At the r²SCAN with HSE06 band edges level, an iodine-on-selenium substitution (I_Se) in GeIrSe (P2_1, no. 4) (2a position (0.15, 0.75, 0.62), optimal growth conditions for forming this defect) (remark: further charges may be stable) shows an E_form (EF at midgap) of 2.02 eV.
At the r²SCAN+rVV10 level, a neutral copper monovacancy (V_Cu) in SrBiCuSe3 (P2_1/m, no. 11) (Cu-rich limit) shows a formation energy of 0.14 eV.
According to r2SCAN, migration of the ruthenium interstitial in monoclinic ZrO2 (singly positive, unpaired electrons: 1) (remark: this method missed its lab check) has a migration energy barrier Em within the (1 0 0) plane of 2.95 eV.
At the HSE06 level, Cu vacancy in CuAlS2 (P-4m2) shows a trap level Et − Ev (0/-1) of 0.23 eV and a trap depth Ec − Et (0/-1) of 2.53 eV.
At the r2SCAN level, the (001) surface of La6N3SeS2 (C2/m) (ending in La over N, La and S) shows an electron work function of 2.68 eV.
According to r2SCAN, a neutral zirconium monovacancy (V_Zr) in τ-Zr2Co21B6 (Zr-rich limit) has a formation energy of 2.96 eV.
At the r2SCAN level, the (110) face of BaZrO3 (I4/mcm, no. 140) (BaO-terminated, with ZrO2 beneath, from the bulk band edges) shows a CBM depth below vacuum of 0.25 eV.
At the r²SCAN+rVV10 level, the (110) surface of Cs2LiLuCl6 (Fm-3m) (ending in half a plane of Cl over Cs2LiLuCl2) shows an outward shift δz of outer Cl atoms with respect to mid-slab of -0.04 angstrom.
According to r²SCAN+rVV10, a neutral Ni vacancy in Ni2SbTe2 (P63/mmc) (Ni-rich) has a formation energy of 1.16 eV.
According to r²SCAN with HSE06 band edges, an oxygen monovacancy (V_O) in RbNa2BO3 (Pmmn, no. 59) (Wyck. 4f, x/a = 0.54, y/b = 0.25, z/c = 0.66) (remark: further charges may be stable) has a number of unpaired electrons (q = +2) of 0.00, a number of unpaired electrons (q = +1) of 1 and a number of unpaired electrons (q = 0) of 0.00.
According to r2SCAN, a neutral hafnium monovacancy (v_Hf) in HfVGe (P4/nmm, no. 129) (Hf-rich limit) has an E_f (unrelaxed) of 4.24 eV and a ΔM_tot of 0.0 Bohr magnetons.
According to r2SCAN, the (10-10) face of LiMg4Os2H13 (P6_3/mmc, no. 194) (terminated by half a plane of Mg4H6, with 4 H beneath, from the bulk band edges) has a CBM depth below vacuum of 1.37 eV.
According to r2SCAN, a neutral Ta vacancy in BaTa6O16 (Amm2) (site 2b at 0.5 0 0.41, Ta-rich) has a formation energy of 14.84 eV.
At the r2SCAN level, Be on Ga's site next to Li on Ga's site in wurtzite GaN (P63mc) shows a metastable trap level Et − Ev (-1/-2) of 0.55 eV.
At the r2SCAN level, the (01-12) face of Ni3Pd2 (R-3m, no. 166) (Pd-terminated, with Ni beneath) shows an outward shift δz of outer Pd atoms with respect to mid-slab of 0.09 angstrom.
According to r2SCAN, the (10-10) surface of HfPtAl (P-62m) (ending in Hf over Pt) has an outward shift δz of outer Hf atoms with respect to mid-slab of -0.25 angstrom.